Task: estimate the r2SCAN+rVV10 result for a C atom (in C5H12CuSi; bonded to H, C, Si and Cu) of the adsorbed product of the step O-H* + Cu(hfac)(vtms) → O-Cu(vtms)* + Hhfac (vtms = vinyltrimethylsilane) on hydroxylated monoclinic HfO2(-111) surface (2.3 terminal OH/nm², 2.3 bridging OH/nm²) (surface coverage 0.76 nm⁻²) (remark: the product may have lower forms).
Answer: bond length C-H 1.09 Å, bond length C-C 1.40 Å, bond length C-Si 1.88 Å, bond length C-Cu 1.96 Å and height above the adsorbate-free surface's top heavy atom 2.2 Å

Q: What does r2SCAN+rVV10 give for a C atom (in C2H6Al; bonded to 3 H and Al; C-Al 2.02 Å) of reacted AlMe3 (split into C2H6Al (on O) and CH3 (on Zn)) on hydroxylated wurtzite ZnO(0001) (5.6 bridging OH/nm²) (surface coverage 0.92 nm⁻²) (remark: the slab has an unscreened polarization field; other products may be lower)?
A: The bond length C-H is 1.10 Å and the height above the adsorbate-free surface's top heavy atom is 1.1 Å.

Task: estimate the r2SCAN+rVV10 result for a C atom (in C5H4; bonded to H and 2 C, and to Ir of the surface; C-C 1.48 to 1.49 Å, C-surface Ir 2.08 Å; one of 2 alike) of the adsorbed product of the step C5H5* → C5H4* + H* (earlier: Cp is adsorbed alone) on bare Ir(111) surface (surface coverage 0.98 nm⁻²) (remark: the product may have lower forms).
Answer: bond length C-H 1.08 Å and height above the adsorbate-free surface's top heavy atom 2.0 Å

Q: What does r2SCAN+rVV10 give for a C atom (bonded to H, O and C, and to O of the surface) of intact adsorbed MeCHO on hydroxylated monoclinic ZrO2(-111), with 4.5 bridging OH per nm² (coverage 0.75 per nm²) (remark: a bond of the surface opens)?
A: The bond length C-H is 1.10 Å, the bond length C-O is 1.36 Å, the bond length C-C is 1.51 Å, the bond length C-O (to the surface) is 1.49 Å and the height above the adsorbate-free surface's top heavy atom is 1.3 Å.

Q: What does r2SCAN+rVV10 give for a C atom (bonded to H, O and 2 C) of intact adsorbed iPrOH on bare Al(111) (coverage 0.91 per nm²)?
A: The bond length C-H is 1.09 Å, the bond length C-O is 1.47 Å, the bond length C-C is 1.51 Å and the height above the adsorbate-free surface's top heavy atom is 3.3 Å.

Task: estimate the r2SCAN+rVV10 result for a C atom (bonded to 3 H and C) of intact adsorbed EtOH on a-Si3N4 carrying 4.3 F and 4.3 NH per square nanometre (surface coverage 0.86 nm⁻²) (remark: one small patch, and a learned potential made the glass; the surface is metastable, as it has a lower form).
Answer: bond length C-H 1.09 Å, bond length C-C 1.51 Å and height above the adsorbate-free surface's top heavy atom 1.5 Å

Task: estimate the r2SCAN+rVV10 result for a C atom (bonded to H, O and 2 C; one of 4 alike) of intact adsorbed Ti(OiPr)4 on TaN(100) (cubic, clean, distorted) (surface coverage 0.65 nm⁻²) (remark: the thin slab distorts; the surface is metastable, as it has a lower form).
Answer: bond length C-H 1.10 Å, bond length C-O 1.43 Å, bond length C-C 1.52 Å and height above the adsorbate-free surface's top heavy atom 2.5 Å

Q: What does r2SCAN+rVV10 give for a C atom (in a molecule with no bond to the surface; bonded to 2 H and 2 C) of intact adsorbed EtCOOH on hydroxyl-terminated α-Al2O3(0001) at a bridging OH coverage of 15.3 nm⁻² (surface coverage 0.73 nm⁻²)?
A: The bond length C-H is 1.09 Å, the shortest bond length C-C is 1.51 Å, the longest bond length C-C is 1.52 Å and the height above the adsorbate-free surface's top heavy atom is 4.5 Å.

Q: What does r2SCAN+rVV10 give for a C atom (in a molecule with no bond to the surface; bonded to 3 H and C; one of 2 alike) of intact adsorbed iPrOH on (0001) surface of α-quartz (SiO2) with 9.7 geminal silanol groups per nm² (surface coverage 0.70 nm⁻²)?
A: The bond length C-H is 1.09 Å, the bond length C-C is 1.51 Å and the height above the adsorbate-free surface's top heavy atom is 3.0 Å.

Q: What does r2SCAN+rVV10 give for a C atom (bonded to H, O and 2 C) of intact adsorbed AlMe2(OiPr) on bare GaN(10-10) surface (surface coverage 1.01 nm⁻²) (remark: at best metastable, as a reacted form is lower)?
A: The bond length C-H is 1.10 Å, the bond length C-O is 1.46 Å, the bond length C-C is 1.51 Å and the height above the adsorbate-free surface's top heavy atom is 3.0 Å.

Q: What does r2SCAN+rVV10 give for a C atom (in C12H27HfO3; bonded to 3 H and C; one of 9 alike) of reacted Hf(OtBu)4 (split into C12H27HfO3 (on O) and C4H9O (on Mo)) on Mo(110) surface with a 1/2 ML (2×1) oxygen overlayer in threefold sites (surface coverage 0.55 nm⁻²) (remark: other products may be lower)?
A: The bond length C-H is 1.09 Å, the bond length C-C is 1.53 Å and the height above the adsorbate-free surface's top heavy atom is 3.6 Å.